formula, symmetry, functional, lowest optical phonon at the zone centre (negative if imaginary) [cm⁻¹]
LaAlO, P4/nmm, DFT (PBEsol), 57.73